Computed values

Calculations on a Zn atom (bonded to 4 O at 1.94 to 2.00 Å) in amorphous ternary oxide containing indium and zinc in a mole ratio of 1 to 2 (defect-free, quenched sample 7) with LAK on r2SCAN geometries (remark: such values missed their lab check; a learned potential made the glass; the sign means little, as η is near 1) yield a ⁶⁷Zn quadrupolar coupling constant C_Q of -16.9 MHz.
Calculations on interstitial C in zinc-blende GaAs (space group F-43m) (neutral, 2 unpaired electrons) with HSE06 (partly with r2SCAN force constants) + T-matrix and Boltzmann transport (remark: the same calculation in r2SCAN missed its lab check; leaves out scattering by the defect's spin or reorientation; from a small supercell, whose images affect the defect strongly; rough, as an atom is too loosely held to be harmonic) yield a phonon thermal conductivity at 300 K and a defect density of 1 × 10¹⁷ cm⁻³ of 46.1 W/m-K, a lattice thermal conductivity κL (300 K, 1e18 defects/cm³) of 45.7 W/m-K, a kL (300 K, defect conc. 1e19 cm⁻³) of 42.1 W/m-K, a κL at 300 K with 1 × 10²⁰ defects/cm³ of 27.5 W/m-K and a lattice thermal conductivity at 300 K for a defect concentration of 1 × 10²¹ cm⁻³ of 10.8 W/m-K.